Calculations on a MgAuCa$_6$(100) slab [C2/m] (17.7 Å film) with PBE yield an electron work function of 2.73 eV. Calculations on a two-dimensional (2D) nanosheet of Ti$_2$STe$_2$Se with LDA yield an electron work function of 5.25 eV. With r2SCAN, we obtain for a film, in (11$\bar{2}$0) orientation, of CuNi (about 7 Å thick ({110} on the underlying cubic axes), with Ag for the outermost Cu) (remark: doubtful) an electron work function of 4.21 eV. With optB86b-vdW, we obtain for a film, in (100) orientation, of InNiPdSb (about 7 Å thick (on the ordered crystal's own axes)) an electron work function of 4.61 eV. With LDA, we obtain for a film, in (001) orientation, of NiSi (about 8 Å thick, with Al for the outermost Si) an electron work function of 4.22 eV. Calculations on a dhcp Al(10$\bar{1}$0) slab (9.9 Å film) with PBE yield an electron work function of 4.10 eV. Experiment gives Al (α-Al, fcc, Fm-3m) a work function of 4.28 eV. With PBEsol, we obtain for an YGdGe$_2$(010) slab [Amm2] (4.3 Å film) an electron work function of 3.75 eV. With PBE, we obtain for the (001) surface of TiGeSi [C2/c] (4.4 Å film) an electron work function of 3.86 eV. With PBEsol, we obtain for the (001) surface of Zr2AlN3 [I4/mmm] (6.7 Å film) an electron work function of 2.79 eV. With PBEsol, we obtain for a B2 AlRu(110) slab [Pm$\bar{3}$m] (12.7 Å film) an electron work function of 4.80 eV. Calculations on a CrB-type NiZr(010) slab (14.8 Å film) with PBEsol yield an electron work function of 3.65 eV. Calculations on a fluorite-type Ga$_2$Au(111) slab (14.3 Å film) with PBE+D3(BJ) yield an electron work function of 4.22 eV. With PBEsol, we obtain for a Ta$_3$CN$_2$(010) slab [Amm2] (18.5 Å film) an electron work function of 4.52 eV. With PBEsol, we obtain for a (100) film of TaMoGe2Si2 (about 8 Å thick (on the ordered crystal's own axes), with C for the outermost Ge) an electron work function of 4.63 eV. With LDA, we obtain for a Cu(111) slab [Fm$\bar{3}$m] (6.3 Å film) an electron work function of 5.15 eV. When it is measured, the work function is 4.94 eV (fcc, single crystal, (111) face, photoemission). Calculations on a Re$_2$SiGe(001) slab [P2$_1$] (9.7 Å film) with PBEsol yield an electron work function of 4.74 eV. With PBE, we obtain for an AuNi$_2$(100) slab [C2/m] (19.6 Å film) an electron work function of 5.11 eV. With PBE, we obtain for a beta-RuP$_4$(001) slab (4.6 Å film) an electron work function of 4.96 eV. With optB86b-vdW, we obtain for a NiCoSi$_2$(001) slab [P2$_1$] (17.9 Å film) an electron work function of 4.93 eV. Calculations on a BaPI(010) slab [Cc] (10.2 Å film) with PBE (remark: doubtful: the cells may differ in a second way, such as a distortion that only some of them made, so their differences needn't come from the stated change) yield an electron work function of 4.20 eV. Calculations on an AlB2-type NbB$_2$(11$\bar{2}$0) slab [P6/mmm] (7.7 Å film) with WC yield an electron work function of 4.60 eV. As measured, NbB2 (P6/mmm) has a work function of 3.65 eV (probably effective work function, thermionic emission). Calculations on a Ti$_2$CN(11$\bar{2}$0) slab [R$\bar{3}$m] (7.5 Å film) with r2SCAN+D3(BJ)-ATM yield an electron work function of 3.57 eV. With PBEsol, we obtain for a (110) slab of beta-brass (ZnCu) [Pm$\bar{3}$m] (10.5 Å film) an electron work function of 4.82 eV. With PBE, we obtain for $\mathrm{As_{Te}}$ (next to 3 Sb) in a sheet of BiSbSTe$_2$ (12.5% As) (remark: doubtful: the k-mesh, or the interpolation on it, may be too coarse) an electron work function of 4.76 eV. Calculations on a Mo$_2$WSi$_6$(001) slab [C222] (6.6 Å film) with PBE yield an electron work function of 4.23 eV. With PBE, we obtain for a C14 VBe$_2$(10$\bar{1}$0) slab [P6$_3$/mmc] (7.5 Å film) an electron work function of 3.87 eV. With rev-vdW-DF2, we obtain for a Ga(0001) slab [R$\bar{3}$m] (18.4 Å film) an electron work function of 4.53 eV. Measurements on Ga (A11, Cmce) find a work function of 4.16 eV (photoelectric). Calculations on a SnPb(11$\bar{2}$0) slab [R$\bar{3}$m] (6.8 Å film) with PBE yield an electron work function of 3.62 eV. Calculations on a (001) film of NiB (about 9 Å thick) with PBE yield an electron work function of 5.17 eV. Calculations on neutral $\mathrm{V_{Te}}$ in a sheet of TiSTe (under +3% of biaxial strain in its plane, 36-atom cell) with PBEsol (remark: doubtful) yield an electron work function of 5.10 eV. Calculations on neutral $\mathrm{V_{Sc}}$ (next to 3 Se and 3 Te) in a sheet of Sc$_3$BiSe$_2$Te$_3$S (20-atom cell) with LDA (remark: doubtful) yield an electron work function of 6.34 eV. With PBEsol, we obtain for a film, in (0001) orientation, of Co (about 10 Å thick) an electron work function of 5.14 eV.